DFT results

TiGeO4 [P6_3mc] | PBE (remark: doubtful: it includes the strain energy of another functional's geometry) | TiO2–GeO2 mixing energy (P63/mmc endmembers as reference): -58.18 meV atom⁻¹